DFT results

## W in place of one Si atom 4.9 Å below the Ni/Si-terminated NiSi(111) surface, axes b < a < c
rev-vdW-DF2 results
vertical offset of W above the highest atoms of the clean substrate: -4.53 angstrom
distance of W from the ideal lattice position: 0.46 angstrom
W–Ni nearest-neighbour distance: 2.44 angstrom
W–Si nearest-neighbour distance: 2.63 angstrom
Bader net atomic charge Q(W): 0.70 e
largest shift in a host atom's position: 0.58 angstrom

## W in place of one Al atom 4.7 Å below the Al(111) surface
rev-vdW-DF2 results
vertical offset of W above the highest atoms of the clean substrate: -4.81 angstrom
distance of W from the ideal lattice position: 0.11 angstrom
W–Al nearest-neighbour distance: 2.78 angstrom
Bader net atomic charge Q(W): -2.33 e
largest shift in a host atom's position: 0.16 angstrom

## W_Si in ZrSi2(021) (Si termination, depth 5.3 Å), axes c < a < b, W relaxes off the site
rev-vdW-DF2 results
vertical offset of W above the highest atoms of the clean substrate: -3.48 angstrom
distance of W from the ideal lattice position: 1.81 angstrom
W–Si nearest-neighbour distance: 2.34 angstrom
Bader net atomic charge Q(W): -0.67 e
largest shift in a host atom's position: 0.36 angstrom

## W in place of one Ni atom 0.2 Å below the Al/Ni-terminated NiAl(110) surface
rev-vdW-DF2 results
vertical offset of W above the highest atoms of the clean substrate: 0.02 angstrom
distance of W from the ideal lattice position: 0.22 angstrom
W–Al nearest-neighbour distance: 2.59 angstrom
W–Ni nearest-neighbour distance: 2.86 angstrom
Bader net atomic charge Q(W): -1.89 e
largest shift in a host atom's position: 0.13 angstrom

## W in place of one Si atom 5.4 Å below the Si-terminated C49-TiSi2(021) surface, axes a < c < b
rev-vdW-DF2 results
remark: the real surface would probably be partly covered by its own adatoms
vertical offset of W above the highest atoms of the clean substrate: -5.68 angstrom
distance of W from the ideal lattice position: 0.60 angstrom
W–Si nearest-neighbour distance: 2.60 angstrom
W–Ti nearest-neighbour distance: 2.63 angstrom
Bader net atomic charge Q(W): -0.25 e
largest shift in a host atom's position: 0.31 angstrom

## Pt(111) with one Pt atom 2.3 Å below the surface replaced by W
rev-vdW-DF2 results
vertical offset of W above the highest atoms of the clean substrate: -2.22 angstrom
distance of W from the ideal lattice position: 0.08 angstrom
W–Pt nearest-neighbour distance: 2.71 angstrom
Bader net atomic charge Q(W): 1.40 e
largest shift in a host atom's position: 0.07 angstrom